{"compound": "Al₃Ga₄N₃P₄", "space_group": "Cm", "system": "neutral N-site vacancy (V_N) (next to 1 Al and 3 Ga), pure-element reservoirs, 42-atom supercell", "method": "BEEF-vdW", "remark": "doubtful: it includes the strain energy of another functional's geometry", "defect formation enthalpy ΔH_f [eV]": 2.6}
{"compound": "RuZr₅", "space_group": "P4/mmm", "system": "neutral Zr-site vacancy (V_Zr) (site 2 of 3), Zr-rich limit, 24-atom supercell", "method": "r²SCAN+SOC", "defect formation enthalpy ΔH_f [eV]": 3.2}
{"compound": "Ga2Al4N5P", "space_group": "P3m1", "system": "neutral Al vacancy (site 3 of 4), 36-atom cell, from the pure elements", "method": "PBEsol", "defect formation enthalpy ΔH_f [eV]": 6.7}
{"compound": "Sc₃Si₅", "space_group": "P31m", "system": "neutral H at an interstitial site (Hᵢ), Sc-rich limit, 24-atom supercell", "method": "r2SCAN", "defect formation enthalpy ΔH_f [eV]": 0.3}
{"compound": "Al₄Ga₃AuBa₂", "space_group": "P4̄m2", "system": "neutral Al-on-Ga antisite defect (Al_Ga) (4-fold site), pure-element reservoirs, 30-atom supercell", "method": "PET-OMat-S (machine-learned potential)", "defect formation enthalpy ΔH_f [eV]": 0.2}
{"compound": "VSrNaF₆", "space_group": "P312", "system": "neutral Na self-interstitial (Naᵢ), pure-element reservoirs, 27-atom supercell", "method": "r2SCAN", "defect formation enthalpy ΔH_f [eV]": -1.1}
{"compound": "Na₆S₂O₉", "space_group": "I4/mmm", "system": "neutral S-site vacancy (V_S), pure-element reservoirs, 34-atom supercell", "method": "LDA", "remark": "doubtful: it includes the strain energy of another functional's geometry", "defect formation enthalpy ΔH_f [eV]": 14.0}
{"compound": "Ga₃B₅N₄As₄", "space_group": "Cm", "system": "neutral As-on-Ga antisite defect (As_Ga) (next to 1 N), pure-element reservoirs, 32-atom supercell", "method": "rMS-RPBEl", "remark": "doubtful: it includes the strain energy of another functional's geometry", "defect formation enthalpy ΔH_f [eV]": 0.9}
{"compound": "Al₄Ga₄N₇P", "space_group": "Cm", "system": "neutral Ga-site vacancy (V_Ga) (site 2 of 4), pure-element reservoirs, 32-atom supercell", "method": "PBEsol", "defect formation enthalpy ΔH_f [eV]": 5.8}
{"compound": "W₂VGeSi₅", "space_group": "I4mm", "system": "neutral Ge-on-Si antisite defect (Ge_Si) (site 3 of 5), pure-element reservoirs, 36-atom supercell", "method": "HSE06", "remark": "doubtful: it includes the strain energy of another functional's geometry", "defect formation enthalpy ΔH_f [eV]": 0.8}
{"compound": "In4Ga3As4Sb3", "space_group": "Cm", "system": "neutral As interstitial, 42-atom cell, from the pure elements", "method": "PET-MAD-S 1.6+D3(BJ) (machine-learned potential)", "remark": "doubtful: the cell, or its vacuum, may be too small for this result", "defect formation enthalpy ΔH_f [eV]": 2.5}
{"compound": "BaOs4Sb12", "space_group": "Im-3", "system": "neutral Sb vacancy, 34-atom cell, from the pure elements", "method": "SCAN+rVV10", "remark": "doubtful: it includes the strain energy of another functional's geometry", "defect formation enthalpy ΔH_f [eV]": 3.0}
{"compound": "Hg₄S₂SeTe", "space_group": "Pmm2", "system": "neutral Hg-on-Te antisite defect (Hg_Te), pure-element reservoirs, 32-atom supercell", "method": "r2SCAN", "defect formation enthalpy ΔH_f [eV]": 1.0}
{"compound": "Mo₅W₂Nb", "space_group": "I4/mmm", "system": "neutral Nb-on-W antisite defect (Nb_W), pure-element reservoirs, 32-atom supercell", "method": "SCAN+rVV10", "remark": "doubtful: it includes the strain energy of another functional's geometry", "defect formation enthalpy ΔH_f [eV]": -0.4}
{"compound": "Pt₄Ti₃Si₄", "space_group": "C2/m", "system": "neutral Si-site vacancy (V_Si) (next to 2 Pt, 1 Si and 6 Ti), pure-element reservoirs, 33-atom supercell", "method": "PBEsol", "defect formation enthalpy ΔH_f [eV]": 2.8}
{"compound": "SnCu₂MgTe₄", "space_group": "P4̄2m", "system": "neutral Sn-site vacancy (V_Sn), pure-element reservoirs, 32-atom supercell", "method": "HSE06", "remark": "doubtful: it includes the strain energy of another functional's geometry", "defect formation enthalpy ΔH_f [eV]": 3.7}
{"compound": "Zr₂Se₃Te", "system": "neutral Se-site vacancy (V_Se) (site 3 of 3) in a sheet, pure-element reservoirs, 24-atom supercell", "method": "PET-OMat-S (machine-learned potential)", "defect formation enthalpy ΔH_f [eV]": 2.3}
{"compound": "AlGaP₂", "space_group": "P2₁/m", "system": "neutral P-on-Ga antisite defect (P_Ga), pure-element reservoirs, 32-atom supercell", "method": "r2SCAN", "defect formation enthalpy ΔH_f [eV]": 2.1}
{"compound": "CuScY", "space_group": "P31m", "system": "neutral Sc-site vacancy (V_Sc), pure-element reservoirs, 27-atom supercell", "method": "r2SCAN", "defect formation enthalpy ΔH_f [eV]": 1.8}
{"compound": "Zn₈LaCa₃", "space_group": "P3", "system": "neutral Ca-site vacancy (V_Ca) (next to 3 Ca, 1 La and 12 Zn), pure-element reservoirs, 36-atom supercell", "method": "r²SCAN+SOC", "remark": "doubtful: it includes the strain energy of another functional's geometry", "defect formation enthalpy ΔH_f [eV]": 1.2}
{"compound": "Ge₃Si₂C₃", "space_group": "Fmm2", "system": "neutral Ge-on-C antisite defect (Ge_C) (site 2 of 2), pure-element reservoirs, 40-atom supercell", "method": "MS2", "remark": "doubtful: it includes the strain energy of another functional's geometry", "defect formation enthalpy ΔH_f [eV]": 0.4}
{"compound": "WCl₄", "space_group": "C2/m", "system": "neutral Cl self-interstitial (Clᵢ), Cl-rich limit, 40-atom supercell", "method": "r2SCAN", "remark": "doubtful: it includes the strain energy of another functional's geometry", "defect formation enthalpy ΔH_f [eV]": 1.3}
{"compound": "Ca2MnRh3", "space_group": "R-3m", "system": "neutral Mn vacancy, 36-atom cell, from the pure elements", "method": "MACE-MPA-0 (machine-learned potential)", "defect formation enthalpy ΔH_f [eV]": 1.2}
{"compound": "Ta2WTiC4", "space_group": "Cmmm", "system": "neutral Ti vacancy, 32-atom cell, from the pure elements", "method": "HSE06", "remark": "doubtful: it includes the strain energy of another functional's geometry", "defect formation enthalpy ΔH_f [eV]": 5.2}
{"compound": "Al₄Pt₃IrY₂", "space_group": "P4̄m2", "system": "neutral Al-site vacancy (V_Al) (site 2 of 3), pure-element reservoirs, 40-atom supercell", "method": "PBEsol", "defect formation enthalpy ΔH_f [eV]": 2.4}
{"compound": "GaIn₂P₂As", "space_group": "Cm", "system": "neutral Ga-site vacancy (V_Ga), pure-element reservoirs, 36-atom supercell", "method": "PBEsol", "defect formation enthalpy ΔH_f [eV]": 3.8}
{"compound": "Al₃AgCo₂", "space_group": "P4/mmm", "system": "neutral Al-on-Co antisite defect (Al_Co), pure-element reservoirs, 24-atom supercell", "method": "HSE06", "remark": "doubtful: it includes the strain energy of another functional's geometry", "defect formation enthalpy ΔH_f [eV]": 0.2}
{"compound": "Ta3Cr", "space_group": "P4/mmm", "system": "neutral B interstitial, 32-atom cell, Cr-rich", "method": "PET-OMat-S (machine-learned potential)", "defect formation enthalpy ΔH_f [eV]": -0.1}
{"compound": "Ni₃NbCa₂As₄", "space_group": "P4̄m2", "system": "neutral As-site vacancy (V_As) (site 3 of 3), pure-element reservoirs, 30-atom supercell", "method": "r2SCAN", "defect formation enthalpy ΔH_f [eV]": 4.1}
{"compound": "Ru₃Ge₇", "space_group": "Im3̄m", "system": "neutral Ge-site vacancy (V_Ge) (4-fold site), Ge-rich limit, 40-atom supercell", "method": "r2SCAN", "defect formation enthalpy ΔH_f [eV]": 1.9}
{"compound": "TaLi₆KO₆", "space_group": "R3̄m", "system": "neutral K-site vacancy (V_K), pure-element reservoirs, 56-atom supercell", "method": "rev-vdW-DF2", "remark": "doubtful: it includes the strain energy of another functional's geometry", "defect formation enthalpy ΔH_f [eV]": 3.3}
{"compound": "BaAu2Ga2", "space_group": "P4/nmm", "system": "neutral Ga vacancy (5-fold site), 40-atom cell, from the pure elements", "method": "r2SCAN", "defect formation enthalpy ΔH_f [eV]": 0.8}